Simulation summary

- orthorhombic Cs₂MnNbSe₄ (Fddd, no. 70): r2SCAN+rVV10 net magnetization 0.50 Bohr magnetons per atom
- tetragonal TlPbYF₆ (P4₂nm, no. 102): DFT-r2SCAN energy above the convex hull 112 meV/atom, atomization energy per atom 4.76 eV atom⁻¹, mass density 5.60 g/cc, formation enthalpy with spin-orbit coupling -3.108 eV atom⁻¹
- cubic BaAl₂ (Fd3̄m, no. 227): DFT-r2SCAN Drude plasma frequency 4.87 eV, Fermi-surface rms average of vF 6.77 ×10⁵ m/s, interconnect figure of merit ρλ 15.0 ×10⁻¹⁶ Ω m²
- Tl2Mn2Br7 (P-1): DFT-HSE06 calculated band gap 0.47 eV
- SrMgAg4In2 (R-3m): DFT-r2SCAN electronic density of states at the Fermi level N(EF) 0.35 per eV per atom
- Mg4VO5 (I4/m): r2SCAN+U principal EFG component Vzz at the Mg site -0.35 ×10²¹ V/m², quadrupole asymmetry parameter for magnesium 0.29, abs(CQ) for Mg 1.70 MHz, maximum magnesium nuclear quadrupole resonance (NQR) frequency 0.501 MHz, principal EFG component Vzz at the V site -1.02 ×10²¹ V/m², quadrupole asymmetry parameter for vanadium 0.00
- hexagonal Cr₄ZnC₂As (P6̄m2, no. 187): DFT-r2SCAN average Bader volume of Cr 9.6 Å^3, average Bader volume of Zn 18.2 Å^3, average Bader volume of C 10.6 Å^3, average Bader volume of As 18.2 Å^3
- tetragonal CaPt₄Ge₂ (P4₂/mnm, no. 136): DFT-r2SCAN electron occupation of the 5d subshell per platinum atom 9.1, DOS-weighted average of E − EF over occupied Pt 5d states -3.72 eV, electron occupation of the 4s subshell per germanium atom 1.5, DOS-weighted average of E − EF over occupied Ge 4s states -9.83 eV, electron occupation of the 4p subshell per germanium atom 3.0, DOS-weighted average of E − EF over occupied Ge 4p states -4.65 eV
- orthorhombic Ba₂BiCuS₅ (Cmc2₁, no. 36): r2SCAN+rVV10 atomic volume 26.0 Å³/atom
- tetragonal LiCuPu₂O₂Se₂ (P4̄m2, no. 115): DFT-r2SCAN average Bader volume of Li 3.3 Å^3, average Bader volume of Cu 15.2 Å^3, average Bader volume of Pu 19.2 Å^3, average Bader volume of O 12.0 Å^3, average Bader volume of Se 29.0 Å^3
- NH4AgMoS4 (I-4): r2SCAN+rVV10 minimum N–H interatomic distance 1.03 Å, minimum Mo–S interatomic distance 2.21 Å, minimum Ag–S interatomic distance 2.52 Å
- Cs3Sm(PO4)2 (P-3m1): DFT-HSE06 (remark: 4f levels left out) calculated smallest valence-to-conduction band separation at the same k-point 6.57 eV
- hexagonal Ta₄GeC₂S (P6̄m2, no. 187): DFT-r2SCAN Drude plasma frequency 4.96 eV, Fermi-surface rms average of vF 5.89 ×10⁵ m/s, interconnect figure of merit ρλ 12.8 ×10⁻¹⁶ Ω m², min. plasma freq. 4.85 eV, plasma frequency along the direction where it is highest 5.02 eV, ρλ along the most favorable axis 12.3 ×10⁻¹⁶ Ω m²
- orthorhombic VRuIrPt (Pmmm, no. 47): DFT-r2SCAN elastic shear modulus 202 GPa, modulus of elasticity in tension 500 GPa, ν 0.24, mass density 16.1 g/cc, bulk modulus 314 GPa, universal anisotropy factor AU 0.36
- tetragonal Ta₅B₂P (I4/mcm, no. 140): DFT-r2SCAN atomic volume 13.6 Å³/atom
- trigonal Ba₃Sc₂WO₉ (P3̄m1, no. 164): r2SCAN shifted to the HSE06 gap ordinary-ray index of refraction at a wavelength of 589 nm 2.16, RI at 589 nm (along c) 2.15